When a single Si self-diffusion hop by the vacancy mechanism in Ti₅Si₃ (P6₃/mcm, no. 193) (3.97 Å jump with fractional vector 0.39, 0.61, 0) is calculated with RPBE + a wind-force scattering model (remark: the same calculation in r2SCAN missed its lab check; may be far off, as the crystal has few carriers; not relaxed in its magnetic state; another atom leaves its site on the way; its sign is often wrong in transition metals), the electron-wind coefficient K, the wind's effective charge times the resistivity (negative if pushed along the electron flow) (current along the jump) is 288 μΩ cm.